Relaxed structures from a DFT study of a Ge vacancy near the interface of Al2O3 on Ge(001)

They can include metastable forms and reference structures, such as a clean host or a free molecule. Learned potentials proposed many of the starting structures, and made any amorphous part.

A periodic cell (Al52Ge95H4O90, charge -1, net moment 1 μB), relaxed in HSE06:
241
Lattice="11.3521 0 0 0 11.3521 0 0.9681 0.4424 29.8057" pbc="T T T"
O 8.533 8.742 0.069
Ge 5.023 10.56 0.443
Ge 2.06 1.956 0.517
Ge 4.391 4.233 0.481
Ge 7.466 1.424 0.678
Ge 10.609 4.884 0.748
Ge 1.085 6.551 0.814
Ge 7.475 7.449 0.826
Ge 9.88 9.708 0.865
Ge 3.354 0.318 1.89
Ge 5.975 2.939 1.914
Ge 0.317 3.039 1.926
Ge 3.087 5.748 1.956
Ge 5.856 8.801 1.989
Ge 8.858 5.861 2.104
Ge 0.248 8.482 2.07
Ge 8.785 0.077 2.174
Ge 1.768 10.126 3.22
Ge 4.489 7.257 3.333
Ge 10.3 1.558 3.382
Ge 7.35 4.41 3.364
Ge 4.642 1.597 3.497
Ge 1.779 4.312 3.466
Ge 7.359 10.011 3.541
Ge 10.204 7.238 3.621
Ge 0.376 0.14 4.773
Ge 8.819 2.981 4.774
Ge 5.954 5.857 4.777
Ge 3.107 8.688 4.756
Ge 5.997 0.136 4.904
Ge 3.18 2.952 4.907
Ge 0.335 5.755 4.866
Ge 8.795 8.659 4.974
Ge 10.239 4.365 6.249
Ge 1.727 7.248 6.228
Ge 4.544 10.052 6.244
Ge 1.751 1.52 6.281
Ge 7.436 1.57 6.262
Ge 4.583 4.432 6.254
Ge 7.37 7.204 6.296
Ge 10.276 10.117 6.255
Ge 8.848 0.163 7.688
Ge 0.305 2.959 7.665
Ge 6.001 2.993 7.66
Ge 3.155 5.837 7.662
Ge 8.834 5.791 7.671
Ge 0.314 8.656 7.653
Ge 5.97 8.651 7.68
Ge 3.164 11.459 7.688
Ge 4.587 1.552 9.085
Ge 10.251 1.574 9.11
Ge 1.742 4.386 9.08
Ge 7.429 4.382 9.089
Ge 4.564 7.24 9.091
Ge 10.256 7.23 9.084
Ge 1.737 10.048 9.08
Ge 7.41 10.075 9.098
Ge 0.345 0.158 10.462
Ge 3.137 2.934 10.514
Ge 8.82 2.974 10.532
Ge 0.342 5.823 10.508
Ge 6.009 5.814 10.464
Ge 3.152 8.646 10.497
Ge 8.847 8.65 10.512
Ge 5.985 11.49 10.534
Ge 4.585 4.4 11.851
Ge 10.28 4.379 11.916
Ge 1.768 7.239 11.947
Ge 7.385 7.237 11.908
Ge 4.485 10.112 11.931
Ge 10.336 10.086 11.879
Ge 1.77 1.454 11.974
Ge 7.423 1.553 11.971
Ge 11.646 2.881 13.346
Ge 5.919 2.979 13.327
Ge 8.876 5.837 13.298
Ge 3.289 5.863 13.313
Ge 5.875 8.626 13.28
Ge 8.966 11.501 13.33
Ge 0.544 8.876 13.355
Ge 2.842 11.151 13.516
Ge 7.383 10.085 14.541
Ge 1.831 4.351 14.592
Ge 10.284 7.407 14.603
Ge 4.519 1.383 14.655
Ge 7.438 4.383 14.725
Ge 4.324 7.507 14.879
Ge 10.157 1.651 14.963
Ge 11.689 5.833 15.776
Ge 6.391 0.463 15.898
Ge 6.184 6.179 15.913
Ge 8.592 8.588 16.003
Ge 3.109 2.826 16.09
Ge 7.783 2.502 16.401
Ge 0.653 0.452 16.617
O 7.463 7.274 16.651
H 10.872 5.048 16.834
O 1.357 6.903 16.871
Ge 1.897 8.892 16.891
O 1.772 1.959 17.128
H 5.958 11.413 17.297
O 6.327 3.137 17.393
O 9.105 9.47 17.405
O 3.513 9.092 17.535
O 3.567 3.6 17.646
O 5.789 5.86 17.683
O 8.652 2.315 18.042
O 6.459 9.16 18.212
O 11.618 11.202 18.2
Al 5.211 4.271 18.377
Al 6.591 7.341 18.491
Al 1.825 3.143 18.57
Al 0.874 6.708 18.554
Al 4.76 9.172 18.684
O 1.113 8.481 18.755
O 1.591 5.061 18.86
Al 7.004 2.405 18.991
O 11.388 3.031 19.004
Al 8.285 9.361 18.968
O 5.751 1.265 19.243
O 10.718 6.214 19.39
O 8.106 7.568 19.394
Al 11.557 9.896 19.387
Al 9.834 2.207 19.514
O 5.055 7.672 19.569
O 6.559 3.952 19.73
O 4.33 4.811 19.834
O 10.022 9.155 19.88
Al 11.198 4.548 20.043
O 4.444 10.377 19.951
O 7.691 10.647 20.055
O 2.48 3.011 20.228
Al 6.008 11.276 20.221
O 8.092 1.882 20.343
Al 2.668 4.92 20.327
Al 9.713 7.432 20.341
O 10.245 0.669 20.569
O 9.742 3.732 20.673
O 1.33 10.645 20.711
O 2.856 6.627 21.001
Al 5.585 4.433 21.13
Al 3.087 10.469 21.102
Al 4.479 7.486 21.229
O 1.039 4.927 21.325
Al 8.522 11.659 21.354
Al 8.382 3.118 21.597
Al 11.605 0.433 21.667
O 5.592 6.128 21.724
O 11.155 7.374 21.73
O 8.745 6.969 21.834
Al 2.716 2.391 21.873
O 3.434 0.646 22.018
Al 1.359 6.57 21.952
O 3.495 8.974 22.009
O 6.256 11.513 21.998
O 4.544 3.301 22.063
O 6.238 8.513 22.119
O 0.964 1.882 22.326
O 7.242 4.223 22.327
Al 7.031 6.972 22.292
O 8.793 1.673 22.569
O 8.491 10.336 22.683
Al 4.896 0.59 23.059
Al 10.016 7.099 23.06
Al 6.753 9.864 23.112
O 11.268 10.883 23.167
O 2.568 3.235 23.505
O 1.734 6.656 23.595
Al 4.289 3.448 23.814
Al 3.852 9.055 23.764
O 5.1 10.369 23.863
O 7.371 6.433 23.957
Al 9.753 10.244 23.972
Al 0.891 2.681 24.053
Al 7.097 4.579 24.092
O 10.376 5.781 24.227
O 9.993 8.451 24.177
O 4.823 1.817 24.308
Al 8.856 1.83 24.282
O 10.289 2.884 24.415
O 4.424 7.589 24.401
O 5.291 4.761 24.528
O 7.362 2.758 24.551
O 2.582 10.012 24.637
Al 1.041 10.907 24.574
Al 12.118 5.914 24.733
O 7.125 9.11 24.838
O 9.023 11.561 24.986
O 1.31 1.228 25.059
O 0.855 4.228 25.181
Al 9.93 4.384 25.381
Al 4.891 6.33 25.446
Al 7.626 7.46 25.376
O 11.205 10.058 25.583
O 8.152 4.698 25.655
Al 10.703 8.252 25.938
Al 5.172 1.455 26.051
O 12.01 6.984 26.133
O 6.576 11.718 26.169
Al 7.302 3.224 26.307
Al 6.414 9.965 26.273
O 9.032 7.632 26.407
Al 3.237 10.144 26.364
O 3.712 0.58 26.457
O 6.331 6.869 26.472
O 2.745 3.099 26.676
O 3.754 5.871 26.722
Al 8.392 11.663 26.719
Al 2.114 1.44 26.772
O 5.67 2.954 26.809
O 8.518 2.132 26.87
O 4.868 9.6 26.942
Al 0.893 3.832 26.957
O 10.436 4.047 27.038
O 2.748 8.506 26.96
O 1.682 10.968 27.215
Al 2.132 6.839 27.27
O 7.91 9.954 27.317
Al 11.255 10.564 27.438
O 11.919 2.162 27.484
Al 3.424 4.36 27.632
O 10.698 8.899 27.647
O 9.973 11.733 27.571
Al 10.125 2.266 27.757
O 1.746 5.096 27.856
Al 8.972 8.66 27.948
Al 6.39 6.819 28.282
Al 3.872 8.609 28.426
O 6.234 5.19 28.88
O 7.995 7.458 28.902
H 5.551 10.498 28.902
O 2.586 1.36 28.986
O 2.546 7.32 28.968
Al 2.126 11.038 28.986
O 5.242 7.792 29.051
H 10.994 5.046 29.182
O 11.765 10.778 29.289
O 9.571 2.595 29.403
O 3.942 3.776 29.363
O 3.291 9.922 29.432
O 7.304 0.744 29.681

A periodic cell (Al52Ge95H4O90, charge -2), relaxed in HSE06:
241
Lattice="11.3521 0 0 0 11.3521 0 0.9681 0.4424 29.8057" pbc="T T T"
O 8.529 8.741 0.061
Ge 5.022 10.565 0.45
Ge 2.055 1.957 0.519
Ge 4.389 4.235 0.485
Ge 7.464 1.427 0.682
Ge 10.603 4.885 0.758
Ge 1.08 6.552 0.817
Ge 7.47 7.451 0.827
Ge 9.875 9.708 0.866
Ge 3.349 0.32 1.894
Ge 5.972 2.942 1.919
Ge 0.312 3.038 1.933
Ge 3.082 5.748 1.963
Ge 5.852 8.804 1.996
Ge 8.851 5.863 2.109
Ge 0.241 8.483 2.074
Ge 8.78 0.077 2.178
Ge 1.758 10.128 3.225
Ge 4.48 7.26 3.341
Ge 10.293 1.558 3.391
Ge 7.342 4.414 3.372
Ge 4.635 1.601 3.503
Ge 1.771 4.313 3.474
Ge 10.195 7.239 3.629
Ge 7.354 10.014 3.55
Ge 0.369 0.139 4.782
Ge 8.81 2.982 4.782
Ge 5.944 5.86 4.787
Ge 3.094 8.691 4.765
Ge 5.986 0.137 4.915
Ge 3.171 2.953 4.919
Ge 0.325 5.755 4.878
Ge 8.786 8.66 4.986
Ge 1.715 7.251 6.242
Ge 1.741 1.518 6.292
Ge 7.428 1.572 6.274
Ge 4.572 4.438 6.267
Ge 10.227 4.362 6.262
Ge 7.354 7.207 6.309
Ge 4.526 10.057 6.254
Ge 10.268 10.117 6.269
Ge 8.839 0.163 7.702
Ge 0.295 2.954 7.68
Ge 5.989 2.995 7.673
Ge 3.141 5.839 7.68
Ge 8.822 5.794 7.68
Ge 0.303 8.657 7.674
Ge 5.948 8.657 7.692
Ge 3.147 11.458 7.707
Ge 4.574 1.555 9.102
Ge 10.25 1.561 9.131
Ge 1.724 4.385 9.098
Ge 7.416 4.386 9.099
Ge 10.236 7.229 9.101
Ge 4.537 7.257 9.113
Ge 1.723 10.05 9.11
Ge 7.393 10.076 9.109
Ge 3.119 2.931 10.535
Ge 8.813 2.971 10.533
Ge 5.991 5.827 10.467
Ge 11.69 5.833 10.526
Ge 3.117 8.643 10.546
Ge 8.836 8.666 10.524
Ge 5.967 11.487 10.55
Ge 11.676 11.489 10.511
Ge 4.566 4.418 11.855
Ge 10.266 4.378 11.917
Ge 7.368 7.242 11.912
Ge 10.344 10.025 11.934
Ge 1.783 1.427 12.014
Ge 7.414 1.559 11.975
Ge 1.673 7.287 12.01
Ge 4.459 10.131 11.965
Ge 11.634 2.874 13.344
Ge 5.934 3.023 13.322
Ge 8.855 5.829 13.3
Ge 3.242 5.878 13.299
Ge 5.864 8.639 13.287
Ge 8.957 11.489 13.322
Ge 0.58 8.964 13.532
Ge 2.869 11.168 13.629
Ge 4.558 1.434 14.622
Ge 1.814 4.348 14.594
Ge 10.262 7.395 14.558
Ge 7.377 10.089 14.559
Ge 7.434 4.398 14.728
Ge 4.297 7.509 14.867
Ge 10.153 1.633 14.957
Ge 11.657 5.828 15.76
Ge 6.394 0.486 15.895
Ge 6.16 6.186 15.909
Ge 8.6 8.57 15.989
Ge 3.128 2.836 16.076
Ge 7.806 2.503 16.387
Ge 0.692 0.431 16.589
O 7.435 7.284 16.658
H 10.876 5.044 16.85
O 1.343 6.905 16.841
Ge 1.943 8.889 16.835
O 1.796 1.955 17.117
H 5.934 11.452 17.291
O 6.344 3.141 17.4
O 9.119 9.448 17.399
O 3.532 9.102 17.541
O 3.574 3.608 17.646
O 5.783 5.861 17.686
O 8.67 2.325 18.041
O 6.477 9.174 18.226
O 11.638 11.197 18.183
Al 5.221 4.269 18.37
Al 0.874 6.714 18.523
Al 6.606 7.344 18.474
Al 1.845 3.141 18.552
O 1.129 8.471 18.748
Al 4.778 9.178 18.686
O 1.598 5.07 18.856
Al 7.021 2.412 18.983
O 11.408 3.033 18.996
Al 8.297 9.363 18.959
O 5.763 1.28 19.262
O 10.727 6.218 19.383
O 8.115 7.569 19.393
Al 11.578 9.886 19.358
Al 9.852 2.212 19.498
O 5.069 7.675 19.567
O 6.582 3.957 19.737
O 4.344 4.808 19.834
O 10.038 9.159 19.875
Al 11.218 4.554 20.026
O 4.462 10.382 19.954
O 7.71 10.651 20.055
O 2.491 3.014 20.222
Al 6.027 11.279 20.218
O 8.11 1.882 20.335
Al 2.679 4.924 20.316
Al 9.725 7.436 20.329
O 10.263 0.678 20.565
O 9.76 3.737 20.663
O 1.346 10.644 20.702
O 2.876 6.621 21.01
Al 5.597 4.435 21.125
Al 3.099 10.47 21.094
Al 4.492 7.484 21.223
O 1.051 4.928 21.32
Al 8.549 11.666 21.341
Al 8.396 3.126 21.58
Al 11.623 0.429 21.656
O 5.606 6.129 21.725
O 11.17 7.376 21.73
O 8.759 6.974 21.83
Al 2.727 2.394 21.865
Al 1.372 6.568 21.946
O 3.442 0.647 22.017
O 3.507 8.976 22.008
O 6.264 11.507 22.002
O 4.56 3.299 22.062
O 6.251 8.514 22.121
O 0.978 1.879 22.325
O 7.261 4.227 22.328
Al 7.046 6.974 22.285
O 8.803 1.681 22.561
O 8.506 10.343 22.678
Al 4.903 0.589 23.057
Al 10.029 7.101 23.053
Al 6.765 9.873 23.103
O 11.281 10.885 23.162
O 2.58 3.236 23.501
O 1.742 6.654 23.593
Al 4.3 3.447 23.809
Al 3.863 9.056 23.761
O 5.108 10.371 23.867
Al 0.903 2.679 24.048
O 7.381 6.435 23.954
Al 9.765 10.248 23.965
Al 7.108 4.58 24.087
O 10.384 5.783 24.224
O 10.003 8.453 24.174
O 4.83 1.816 24.307
Al 8.864 1.832 24.272
O 10.298 2.884 24.413
O 4.429 7.59 24.404
O 7.37 2.756 24.548
O 5.301 4.761 24.527
O 2.59 10.013 24.636
Al 1.051 10.91 24.571
Al 12.125 5.915 24.729
O 7.136 9.113 24.834
O 9.032 11.564 24.981
O 1.319 1.23 25.06
O 0.863 4.228 25.177
Al 9.937 4.384 25.376
Al 4.897 6.329 25.445
Al 7.632 7.462 25.372
O 11.213 10.06 25.58
O 8.16 4.697 25.651
Al 10.707 8.254 25.934
Al 5.179 1.455 26.049
O 12.014 6.985 26.129
O 6.583 11.719 26.165
Al 7.309 3.223 26.302
Al 6.42 9.966 26.266
O 9.037 7.634 26.404
Al 3.244 10.145 26.363
O 3.718 0.581 26.459
O 6.338 6.868 26.469
O 2.749 3.1 26.678
O 3.758 5.871 26.72
Al 8.399 11.664 26.714
Al 2.121 1.44 26.779
O 5.677 2.953 26.805
O 8.522 2.132 26.871
O 4.874 9.599 26.934
Al 0.897 3.832 26.954
O 10.441 4.047 27.034
O 2.752 8.506 26.958
O 1.688 10.968 27.215
Al 2.135 6.84 27.269
O 7.916 9.955 27.312
Al 11.261 10.563 27.437
O 11.922 2.163 27.484
Al 3.426 4.362 27.635
O 10.703 8.899 27.642
O 9.98 11.733 27.566
Al 10.129 2.266 27.758
O 1.747 5.098 27.851
Al 8.976 8.66 27.949
Al 6.393 6.817 28.28
Al 3.872 8.607 28.426
O 6.231 5.19 28.879
O 7.995 7.458 28.898
H 5.554 10.5 28.907
O 2.587 1.36 28.982
O 2.544 7.32 28.968
O 5.244 7.791 29.043
Al 2.127 11.037 28.989
H 10.995 5.049 29.188
O 11.766 10.775 29.288
O 9.572 2.592 29.403
O 3.941 3.778 29.36
O 3.295 9.923 29.426
O 7.304 0.746 29.681

A periodic cell (Al52Ge95H4O90, charge -2), relaxed in HSE06:
241
Lattice="11.3521 0 0 0 11.3521 0 0.9681 0.4424 29.8057" pbc="T T T"
O 8.538 8.741 0.072
Ge 2.067 1.956 0.526
Ge 4.394 4.233 0.485
Ge 5.027 10.559 0.454
Ge 7.474 1.422 0.686
Ge 10.615 4.879 0.751
Ge 1.089 6.55 0.812
Ge 7.479 7.449 0.824
Ge 9.886 9.706 0.865
Ge 3.359 0.316 1.902
Ge 5.978 2.936 1.92
Ge 0.322 3.036 1.935
Ge 3.088 5.746 1.964
Ge 5.861 8.797 1.998
Ge 8.859 5.856 2.103
Ge 0.251 8.478 2.075
Ge 8.791 0.071 2.182
Ge 1.772 10.118 3.229
Ge 4.489 7.255 3.343
Ge 10.306 1.552 3.393
Ge 7.353 4.407 3.371
Ge 4.648 1.595 3.509
Ge 1.78 4.309 3.478
Ge 10.202 7.229 3.626
Ge 7.364 10.007 3.552
Ge 0.385 0.131 4.784
Ge 8.822 2.975 4.784
Ge 5.954 5.853 4.787
Ge 3.106 8.684 4.774
Ge 6 0.13 4.919
Ge 3.182 2.946 4.921
Ge 0.329 5.745 4.879
Ge 8.796 8.65 4.986
Ge 1.72 7.238 6.243
Ge 1.755 1.511 6.298
Ge 7.445 1.563 6.276
Ge 4.582 4.431 6.267
Ge 10.236 4.351 6.27
Ge 7.362 7.2 6.312
Ge 4.54 10.054 6.262
Ge 10.285 10.103 6.265
Ge 8.867 0.154 7.697
Ge 0.307 2.94 7.69
Ge 6.003 2.989 7.668
Ge 3.142 5.824 7.679
Ge 8.825 5.783 7.685
Ge 0.312 8.643 7.678
Ge 5.959 8.651 7.7
Ge 3.161 11.453 7.719
Ge 10.271 1.541 9.146
Ge 4.592 1.562 9.107
Ge 1.733 4.372 9.111
Ge 7.421 4.373 9.108
Ge 4.531 7.248 9.105
Ge 10.243 7.211 9.105
Ge 1.734 10.035 9.112
Ge 7.426 10.07 9.099
Ge 8.832 2.96 10.535
Ge 5.971 5.814 10.457
Ge 11.686 5.81 10.539
Ge 8.856 8.658 10.529
Ge 0.342 11.456 10.533
Ge 6.022 11.504 10.527
Ge 3.126 2.918 10.556
Ge 3.118 8.626 10.552
Ge 10.281 4.337 11.943
Ge 4.557 4.429 11.884
Ge 7.367 7.214 11.876
Ge 4.517 10.13 11.896
Ge 1.774 1.42 12.04
Ge 7.448 1.558 11.993
Ge 1.651 7.284 12.019
Ge 10.352 10.009 11.967
Ge 5.916 8.671 13.241
Ge 5.95 3.034 13.322
Ge 3.152 5.838 13.33
Ge 8.832 5.819 13.267
Ge 8.993 11.493 13.35
Ge 11.649 2.843 13.403
Ge 0.535 8.89 13.584
Ge 3.039 11.207 13.573
Ge 10.217 7.316 14.582
Ge 7.401 10.098 14.564
Ge 4.604 1.473 14.661
Ge 1.751 4.345 14.695
Ge 7.433 4.413 14.729
Ge 4.341 7.488 14.752
Ge 10.252 1.538 15.034
Ge 2.702 9.466 15.827
Ge 6.434 0.498 15.904
Ge 11.487 5.733 15.865
Ge 6.149 6.196 15.951
Ge 8.597 8.566 15.991
Ge 3.109 2.805 16.104
Ge 7.831 2.519 16.397
Ge 0.86 11.569 16.621
H 10.621 4.787 16.733
O 7.382 7.329 16.658
O 0.977 6.898 16.877
O 1.835 1.884 17.15
O 3.723 9.625 17.255
H 6.005 11.504 17.315
O 6.356 3.15 17.38
O 9.101 9.463 17.379
O 3.589 3.59 17.642
O 5.765 5.874 17.699
O 8.673 2.326 18.044
O 6.483 9.23 18.245
O 11.772 10.94 18.164
Al 5.217 4.26 18.37
Al 6.558 7.408 18.498
Al 1.832 3.119 18.573
Al 0.879 6.722 18.576
Al 4.754 9.307 18.586
O 1.598 5.03 18.861
Al 7.022 2.403 18.978
O 11.403 3 19.006
Al 8.344 9.366 18.974
O 5.789 1.239 19.215
O 1.295 8.238 19.272
O 10.679 6.158 19.38
O 8.081 7.578 19.4
Al 11.718 9.688 19.418
Al 9.846 2.212 19.522
O 4.939 7.753 19.45
O 6.567 3.942 19.724
O 4.335 4.797 19.817
O 10.059 9.117 19.837
O 4.449 10.408 19.945
Al 11.21 4.545 20.024
O 7.736 10.65 20.068
O 2.493 2.99 20.233
Al 6.044 11.259 20.211
O 8.094 1.886 20.339
Al 2.673 4.902 20.331
Al 9.734 7.401 20.323
O 10.252 0.697 20.571
O 9.754 3.724 20.674
O 1.355 10.658 20.737
Al 5.591 4.45 21.109
O 2.926 6.545 21.087
Al 4.458 7.493 21.144
Al 3.098 10.469 21.093
Al 8.553 0.322 21.346
O 1.039 4.932 21.32
Al 11.617 0.428 21.645
Al 8.381 3.131 21.582
O 5.637 6.173 21.621
O 11.141 7.365 21.733
O 8.749 6.967 21.83
Al 2.715 2.382 21.874
Al 1.364 6.595 21.913
O 3.442 0.649 22.027
O 3.517 8.971 21.991
O 6.26 11.511 21.995
O 4.555 3.323 22.058
O 6.264 8.545 22.103
O 0.966 1.878 22.332
O 7.24 4.23 22.325
Al 7.042 7.001 22.265
O 8.789 1.69 22.566
O 8.504 10.358 22.688
Al 4.903 0.591 23.054
Al 10.018 7.101 23.053
Al 6.766 9.887 23.098
O 11.268 10.889 23.161
O 2.577 3.229 23.506
O 1.695 6.701 23.578
Al 3.865 9.051 23.742
Al 4.296 3.454 23.8
O 7.352 6.445 23.944
O 5.107 10.375 23.87
Al 0.894 2.682 24.043
Al 9.759 10.252 23.969
Al 7.099 4.59 24.083
O 10.365 5.788 24.24
O 9.989 8.455 24.179
O 4.835 1.825 24.302
Al 8.861 1.837 24.272
O 10.292 2.888 24.424
O 4.426 7.6 24.42
O 5.294 4.767 24.525
O 7.37 2.764 24.556
O 2.589 10.011 24.626
Al 1.048 10.907 24.554
Al 12.114 5.924 24.716
O 7.132 9.121 24.837
O 9.029 11.573 24.99
O 1.311 1.228 25.055
O 0.864 4.237 25.173
Al 9.927 4.392 25.381
Al 4.898 6.332 25.445
Al 7.626 7.468 25.363
O 11.217 10.061 25.579
O 8.15 4.708 25.656
Al 10.704 8.252 25.929
Al 5.173 1.464 26.043
O 12.011 6.983 26.134
O 6.577 11.728 26.171
Al 7.302 3.232 26.305
Al 6.413 9.974 26.264
Al 3.243 10.143 26.349
O 3.715 0.582 26.449
O 9.029 7.635 26.404
O 6.338 6.873 26.472
O 2.749 3.097 26.674
O 3.763 5.871 26.726
Al 8.393 11.673 26.718
Al 2.113 1.439 26.755
O 5.667 2.962 26.808
O 8.509 2.141 26.895
Al 0.898 3.835 26.947
O 4.872 9.607 26.948
O 10.44 4.05 27.038
O 2.752 8.508 26.959
O 1.689 10.971 27.215
Al 2.136 6.838 27.264
O 7.909 9.963 27.318
Al 11.259 10.567 27.427
O 11.924 2.166 27.48
Al 3.431 4.357 27.628
O 10.695 8.904 27.64
O 9.979 11.738 27.567
Al 10.129 2.27 27.757
O 1.752 5.094 27.854
Al 8.969 8.664 27.937
Al 6.392 6.822 28.279
Al 3.875 8.615 28.422
O 6.242 5.196 28.89
O 7.995 7.464 28.9
H 5.55 10.502 28.911
O 2.588 1.36 28.999
O 2.545 7.322 28.967
Al 2.13 11.038 28.983
O 5.242 7.792 29.051
H 11.005 5.035 29.184
O 11.769 10.775 29.288
O 9.586 2.589 29.414
O 3.947 3.776 29.365
O 3.292 9.922 29.437
O 7.311 0.739 29.694
